Simulation summary

Formula	System	Method	Remark	Result
clean Ru(0001) surface	bis(cyclopentadienyl)cobalt adsorbed on a full inhibitor layer of bis(dimethylamino)dimethylsilane (bound by SiMe2(NMe2)2 → SiC6H17N2* + ½ H2; 1.9 per nm²), 1.57 nm² surface unit cell, gas-phase pressure of 10 Pa	transition-state theory on r2SCAN+rVV10	not checked against measurements; with estimated vibrations	log10 of the equilibrium fractional coverage by the intact molecule, ignoring reactions (250 °C) -6.2
clean (100) surface of TiN	reaction Ru(EtCp)(NC4H4) → Ru(NC4H4)* + EtCp* (Ru(EtCp)(NC4H4) = (ethylcyclopentadienyl)(pyrrolyl)ruthenium), surface cell area 1.16 nm²	r2SCAN+rVV10	not checked against measurements	reaction energy (from the separated reactants to the adsorbed products) -1.71 eV
β-Si3N4(0001) (surface coverage per nm²: 6.0 Cl, 6.0 NH)	bis(cyclopentadienyl)ruthenium adsorbed, surface cell area 1.50 nm²	transition-state theory on HSE06-D3(BJ)//r2SCAN+rVV10	not checked against measurements	Arrhenius activation energy of molecular desorption (250 °C) 0.40 eV; log10 of the rate constant of molecular desorption in s⁻¹ (150 °C) 11.4; log10 of the rate constant of molecular desorption in s⁻¹ (250 °C) 12.3; log10 of the rate constant of molecular desorption in s⁻¹ (350 °C) 12.9
clean Cu(111) surface	tricarbonyl(trimethylenemethane)ruthenium adsorbed on a full inhibitor layer of p-toluidine (bound by toluidine → C7H8N* + ½ H2; 4.0 per nm²), less one molecule per cell,, surface cell area 1.48 nm²	r2SCAN+rVV10	-	shortest distance from the molecule's O to an inhibitor's H 2.58 Å; height of the precursor's Ru above the undisturbed layer's top heavy atom 0.9 Å; net Bader charge of the adsorbed molecule -0.02 e
Si0.5Ge0.5(100)-(2×1), with one H on each dimer atom	reaction Si-H* + RuCp2 → Si-Ru(C5H5)* + CpH (with further changes of bonds; RuCp2 = bis(cyclopentadienyl)ruthenium), 1.22 nm² cell	rev-vdW-DF2//r2SCAN+rVV10	not checked against measurements; one random arrangement of the alloy; the gaseous product is hardly bound there	reaction energy (from the separated reactants to the adsorbed products) 1.00 eV
Si(110) capped with one H on every top Si atom, compared with amorphous SiO2 at 4.1 OH per nm²	initial uptake of tricarbonyl(trimethylenemethane)ruthenium with no inhibitor, 10 Pa precursor partial pressure	transition-state theory on r2SCAN+rVV10 (no better than guessing on published processes)	this method missed its lab check on sticking probabilities; first steps on ideal surfaces, not a film's selectivity; one patch of a glass that a learned potential made; the reference surface relaxed to a lower form; the slab has a lower form; this approach missed its lab check on selectivity	log10 of the uptake rate on H-terminated Si(110) over that on SiO2 (150 °C) -12.4
bare TaN(100), cubic phase, distorted	reaction Ru(acac)3 → C15H20O6Ru* + H* (by C-H scission, on the surface's metal atoms; Ru(acac)3 = tris(acetylacetonato)ruthenium), surface cell area 1.54 nm²	RPBE//r2SCAN+rVV10	r2SCAN+rVV10 missed its lab check on barriers; a structure isn't fully relaxed; crowded by its periodic images; its electronic state is in doubt; the ideal slab's distortion is peculiar to this cell	transition-state energy (relative to the separated reactants) -0.75 eV
bare W(110)	reaction [C6H5N]H* + HfCl4 → [C6H5N]HfCl3* + HCl at a full inhibitor layer of aniline (bound by aniline → C6H6N* + ½ H2; 2.7 per nm²), less one molecule per cell,, 1.48 nm² cell, gas at 10 Pa	transition-state theory on optB88-vdW//r2SCAN+rVV10	not checked against measurements; from a constrained structure, not a true saddle; with estimated vibrations	log10 of the net rate per site in s⁻¹, ignoring competing reactions (150 °C) -0.7; log10 of the net rate per site in s⁻¹, ignoring competing reactions (250 °C) 2.0; log10 of the net rate per site in s⁻¹, ignoring competing reactions (350 °C) 3.6
a-Al2O3 surface covered with fluorine at 7.2 atoms/nm²	reaction F* + HfCl4 → Cl* + HfFCl3 at a full inhibitor layer of aniline (bound by aniline → aniline*; 0.9 per nm²), surface cell area 1.11 nm²	ωB97M-V//r2SCAN+rVV10	not checked against measurements; one patch of a glass that a learned potential made; the slab has a lower form	transition-state energy (relative to the separated reactants) -1.31 eV; activation barrier (from the adsorbed state) 0.24 eV; shift of the transition-state energy by the inhibitor (inhibited less uninhibited surface, each at its best site) -0.52 eV; reaction energy (from the separated reactants to the separated products) -0.03 eV
amorphous HfO2 with 6.7 OH per nm²	reaction O-H* + Mo(NtBu)2(NMe2)2 → O-Mo(NtBu)(NHtBu)(NMe2)2* (Mo(NtBu)2(NMe2)2 = bis(tert-butylimido)bis(dimethylamido)molybdenum), 2.39 nm² cell	r2SCAN+rVV10	one patch of a glass that a learned potential made	length of the new H-N bond in the product 1.02 Å; length of the new Mo-O bond in the product 2.12 Å
Mo(110) surface covered by half a monolayer of oxygen on triply coordinated sites in a (2×1) pattern	reaction Ru(tmm)(CO)3 → Ru(tmm)(CO)2* + CO* (Ru(tmm)(CO)3 = tricarbonyl(trimethylenemethane)ruthenium) at a full inhibitor layer of (dimethylamino)trimethylsilane (bound by SiMe3(NMe2) → SiC3H9* + C2H6N*; 1.1 per nm²), less one molecule per cell,, 1.82 nm² surface unit cell, gas-phase pressure of 10 Pa	transition-state theory on rev-vdW-DF2//r2SCAN+rVV10	not checked against measurements; the product can fall back, so it assumes a further step that takes 1 s; with estimated vibrations	log10 of the net rate per site in s⁻¹, ignoring competing reactions (150 °C) -4.8; log10 of the net rate per site in s⁻¹, ignoring competing reactions (250 °C) -6.8; log10 of the net rate per site in s⁻¹, ignoring competing reactions (350 °C) -8.2
amorphous SiO2 with 4.1 OH per nm²	reaction O-[C3H9Si]* + Ru(EtCp)(NC4H4) → O-Ru(NC4H4)* + [C3H9Si]EtCp (Ru(EtCp)(NC4H4) = (ethylcyclopentadienyl)(pyrrolyl)ruthenium) at a full inhibitor layer of (dimethylamino)trimethylsilane (bound by SiMe3(NMe2) + H* → SiC3H9* + C2H7N; 2.8 per nm²), less one molecule per cell,, 1.45 nm² cell	rev-vdW-DF2//r2SCAN+rVV10	not checked against measurements; a higher saddle may lie on the way; from a constrained structure, not a true saddle; one patch of a glass that a learned potential made; the slab has a lower form	transition-state energy (relative to the separated reactants) 3.29 eV; activation barrier (from the adsorbed state) 3.93 eV